First-principles data

LDA gives a freestanding sheet of Nb2Mo2S3Se5 (space group Cm, #8) (1L) (remark: doubtful: the gap is so narrow that the bands may be crossed or inverted) a computed band gap of 0.07 eV.
LDA gives the Mg4In5Ga (001) surface (space group P-1, #2) (13.5-Å-thick slab) a computed band gap of 0.00 eV.
HSE06 predicts that the Ga3Al2N2As3 (11-20) surface (space group R3m, #160) (3.7-Å-thick slab) has a computed band gap of 2.92 eV.
HISS gives the SrWGaO5 (110) surface (space group C2/c, #15) (10.3-Å-thick slab) (remark: doubtful) a computed band gap of 0.30 eV.
HISS gives Pt3Ag2 (space group I4/mmm) a computed band gap of 0.00 eV.
HSE06 predicts that Ba2ZnNAs (space group P21/m, #11) has a computed band gap of 1.34 eV.
GGA-PBEsol predicts that YGaN2 (space group P3m1) has a computed band gap of 0.93 eV.
HSE06 predicts that Sc4Rh2CoPd (space group R-3m, #166) has a computed band gap of 0.00 eV.
r2SCAN+D3(BJ)-ATM predicts that the (010) surface of MgCdZn2Se4 (space group Cm) (8.2 Å film) has a computed band gap of 2.41 eV.
r²SCAN predicts that a film, in (11-20) orientation, of ScMoC2 (thickness ≈ 8 Å, indices referred to the ordered cell, Y substituted for the outermost Sc) has a computed band gap of 0.00 eV.
PBEsol+D3 predicts that LiInSe2 (space group R-3m) has a computed band gap of 0.78 eV. As measured, LiInSe2 (Pna21) has a band gap of 2.85 eV.
PBEsol+D3(BJ) gives the (010) surface of In2GaP2As (space group Cm) (10.2 Å film) a computed band gap of 0.96 eV.
HSE06 gives a film, in (101) orientation, of SrNi2Ga2 (thickness ≈ 12 Å, indices referred to the ordered cell, Si substituted for the outermost Ga) a computed band gap of 0.00 eV.
HSE06 predicts that the ScZr2Zn5 (100) surface (space group I4/mmm, #139) (6.6-Å-thick slab) has a computed band gap of 0.00 eV.
HSE06 predicts that the BaPdGe2 (11-20) surface (space group R-3m, #166) (6.4-Å-thick slab) has a computed band gap of 0.00 eV.
PBEsol+DMFT gives the (110) surface of NiBiO4 (space group I41md) (7.1 Å film) a computed band gap of 0.00 eV.